Simulation summary

## hydroxylated rutile SnO2(110), with 4.7 terminal OH and 4.7 bridging OH per nm², after replacing 4.7 OH per nm² by F, 1.29 nm² surface cell
r2SCAN+rVV10 results
remark: sensitive to the slab's thickness
valence band maximum of the slab's upper half relative to vacuum: -8.79 eV
CBM of the slab's upper half vs. vacuum: -6.36 eV

## CH₃C(O)O(a) → CH₂C(O)O(a) + H(a) on the Ru(0001) facet
r2SCAN+rVV10//rev-vdW-DF2 results
remark: not checked against measurements
surface reaction energy ΔE, each adsorbate in its own cell: -0.09 eV

## phosphorus at a Σ13 (431)[-111] symmetrical tilt grain boundary in body-centered cubic molybdenum, substitutional at Mo site, 0.99 solute atoms/nm²
r2SCAN + Landauer transport results
remark: this method missed its lab check on pure metals' clean boundaries; may not be converged
impurity-induced excess boundary resistance (resistance × area): 0.081 fΩ m²
area-normalized resistance: 0.892 fΩ m²
mean probability of electron backscattering at the interface: 51.4 %
ballistic Landauer conductance per unit area: 0.5765 ×10¹⁵ S/m²

## Si(001)-(2×1):Cl, reaction SiH4(g) + Cl* → H* + SiH3Cl(g) (exchange with a surface group; the two bonds swap partners) at a surface Si atom, 2.36 nm² surface cell
transition-state theory on r2SCAN+rVV10 results
remark: not checked against measurements
log₁₀ of the rate of crossing the barrier from the gas, per free site, in s⁻¹, at p = 1 Torr and T = 400 °C: -8.3
log₁₀ of the rate of crossing the barrier from the gas, per free site, in s⁻¹, at p = 1 Torr and T = 600 °C: -5.7
log₁₀ of the rate of crossing the barrier from the gas, per free site, in s⁻¹, at p = 1 Torr and T = 800 °C: -4.0
log₁₀ of the rate of crossing the barrier from the gas, per free site, in s⁻¹, at p = 1 Torr and T = 1000 °C: -2.8

## dissociation step cyclo[CH₂CHCHCHCHCH]_ads → C₆H₆_ads + H_ads on the Cu(111) slab
RPBE//rev-vdW-DF2 results
remark: not checked against measurements
surface reaction energy ΔE, each adsorbate in its own cell: -0.89 eV

## gas-phase reaction GaH2(OH) → GaH + H2O
CCSD(T)//PBE0-D3(BJ) results
remark: not checked against measurements
one-step enthalpy of the transition state relative to the reactants at 298 K: 244.0 kJ mol⁻¹

## amorphous HfO₂ with 6.7 OH/nm², reaction EtOH → OEt* + H* (by O-H scission; EtOH = ethanol), surface cell area 1.19 nm², p = 10 Pa
transition-state theory on r2SCAN+rVV10 results
remark: this method missed its lab check on sticking probabilities; one patch of a glass that a learned potential made; the product can fall back, so it assumes a further step that takes 1 s; with estimated vibrations
log10 of the net rate per site in s⁻¹ at 150 °C, ignoring competing reactions: -1.2
log10 of the net rate per site in s⁻¹ at 250 °C, ignoring competing reactions: -3.3
log10 of the net rate per site in s⁻¹ at 350 °C, ignoring competing reactions: -4.9
log10 of the net rate per site in s⁻¹ at 450 °C, ignoring competing reactions: -6.1

## the reaction Ni(tmeda)Cl2* + SiI3* → Ni(tmeda)Cl* + SiClI3* on Ni-terminated δ-Ni2Si(100) (axes b < a < c), tmeda: tetramethylethylenediamine
harmonic transition-state theory on RPBE//rev-vdW-DF2 results
remark: close to its periodic image, so may depend on the cell's size; only an estimate, as no saddle converged; further bonds break past the saddle
common logarithm of the rate constant of the forward reaction in s⁻¹ per site, at 200 °C and unit coverages: -2.7
common logarithm of the rate constant of the forward reaction in s⁻¹ per site, at 300 °C and unit coverages: 0.2
common logarithm of the rate constant of the forward reaction in s⁻¹ per site, at 400 °C and unit coverages: 2.2
log10 of the site-normalized backward rate constant in s⁻¹ at unit coverages, 300 °C: 2.6

## wurtzite-structure AlN containing 4.17 at.% indium and 4.17 at.% lanthanum relative to total cations, zero stress, one Al₄₄In₂La₂N₄₈ special quasirandom structure (SQS)
HSE06 results
longitudinal bulk acoustic wave velocity along the c axis, open circuit: 10.03 km s⁻¹

## amorphous InGaZnO_x (In/Ga/Zn molar ratio 1/3/2), O atom (of those within 4 Å) whose 1s level changes most at an O vacancy (charge 0)
LAK with a full core hole on r2SCAN geometries results
remark: such values missed their lab check; a learned potential made the glass
16-site average of the O K-shell photoabsorption threshold Eth (0.25 Mb crossing, 1 eV smearing, calibrated to the experimental ZnO peak position): 532.27 eV
onset energy E_onset of the O K absorption edge at 0.25 Mb (smallest of 16 site values, 1 eV broadening, calibrated against the measured ZnO peak): 531.41 eV
photon energy at which the O K-edge absorption cross-section rises to 0.25 Mb (highest of 16 sites, 1 eV broadening, calibrated on the experimental ZnO peak): 532.90 eV
standard deviation (1σ) of the O K-edge absorption onset over 16 sites: 0.41 eV
mean E_onset at the O K edge (4 sites bonded to 2 Ga + 1 Zn, threshold 0.25 Mb, broadening 1 eV, calibrated to expt. ZnO peak): 532.61 eV
mean E_onset at the O K edge (3 sites bonded to 1 Ga + 3 Zn, threshold 0.25 Mb, broadening 1 eV, calibrated to expt. ZnO peak): 532.01 eV

## cubic In₂O₃, aluminum-on-indium substitution, In sublattice position coordinated by 6 O atoms, mean separation 2.19 Å, total spin magnetization 1 μB (charge state +1), 0 μB (charge state 0), metastable state of the 0 defect
HSE06 results
ΔQ (+1/0): 2.51 amu^½ Å
max. atomic displacement, +1/0: 0.23 angstrom

## N₂H₄ adsorbed on the N/Ti-terminated TiN(100) surface
r2SCAN+rVV10//rev-vdW-DF2 results
remark: the same calculation in rev-vdW-DF2 missed its lab check
adsorption energy E_ads (negative = bound): -1.19 eV
formation energy w.r.t. NH₃(g) + H₂(g): 0.86 eV

## α-cristobalite SiO2(101) with 4.9 single silanols per nm², reaction O-Ru(EtCp)* + H2O + H2O → O-Ru(OH)* + EtCpH + H2O (co-reactant's ligand exchange; following O-H* + Ru(EtCp)(dmpd) → O-Ru(EtCp)* + Hdmpd; the grafted Ru is bonded to one O and one OH of the surface; dmpd = 2,4-dimethylpentadienyl), 1.63 nm² cell
transition-state theory on rev-vdW-DF2//r2SCAN+rVV10 results
remark: r2SCAN+rVV10 missed its lab check on barriers; a lower path may exist; a spin crossing wasn't calculated; the products lie above the transition state
log10 of the surface reaction rate constant in s⁻¹, starting from the adsorbed state, at 100 °C: -1.6
log10 of the surface reaction rate constant in s⁻¹, starting from the adsorbed state, at 200 °C: 1.4
log10 of the surface reaction rate constant in s⁻¹, starting from the adsorbed state, at 300 °C: 3.3
log10 of the surface reaction rate constant in s⁻¹, starting from the adsorbed state, at 400 °C: 4.7

## tetragonal (P42/nmc) phase of HfO₂ doped with Nd on 6.25% of cation sites, with 1.56% of the O sites vacant for charge compensation, coherent with the (001) plane of the polar phase at -2% biaxial strain, in its own most stable orientation, one SQS supercell (Hf₃₀Nd₂O₆₃)
r2SCAN+rVV10 results
remark: not checked against measurements; the tetragonal cell is distorted, and is tetragonal only on average
short lattice constant of the pseudocubic cell: 4.940 angstrom
pseudocubic lattice parameter bpc, with apc ≤ bpc ≤ cpc: 5.153 angstrom
largest pseudocubic lattice parameter: 5.155 angstrom

## Si(110)–SiO₂ interface, O atom (bonded to 2 Si at 1.62 to 1.66 Å with an angle of 142°; 3.3 Å from the defect's centre; 0.9 Å into the amorphous SiO2 from the interface) at a Si dangling bond (backed by three Si, a centre of the Pb family) (charge 0; spin moment 1 μB; 0.8 Å into the Si from the interface) in a stack
PBEsol ΔSCF on HSE06 geometries results
remark: atoms' shifts narrowly missed their lab check; one small model of the interface; the mean of any spin-split line
O 1s binding energy shift relative to the average inside the defect-free amorphous SiO₂: -0.92 eV

## hexagonal NbSi₂ (#180), random distribution of Nb on the Si sublattice, concentration 9% on the silicon sublattice, 5.8 per 100 sites overall
r2SCAN on PBEsol geometries results
estimated relative weight of Nb states in the Fermi-level PDOS: 87 %
estimated relative weight of Si states in the Fermi-level PDOS: 13 %